Formula  System  Theory  Remark  Segregation energy from substitutional solution in the NiSi bulk (negative when the solute is bound) [eV]
Al substituting for Si at the coincidence interface of Pnma NiSi(010) with two sheets of graphene  substituting for Si 3.4 Å from the interface plane, one solute atom per 1.13 nm², matched at 4:21 surface cells, rotated by 12.6°, graphene strained by 2.4% and 1%  r2SCAN+rVV10  not checked against measurements; an idealized interface, with no sites tried inside the graphene  -0.12